Computed values

HSE06 predicts that In2TeS4(100) surface in I4/m, tetragonal (3.6 Å film) (remark: doubtful: the run may have ended in a false, metastable or unconverged electronic or spin state) has a workfunction of 6.7 eV. LDA gives a (100)-oriented surface of SrSeO3 (strontium selenite) in Pnma, orthorhombic (12.5 Å film) a theoretical smallest valence-to-conduction band gap at the same k-point of 3.876 eV.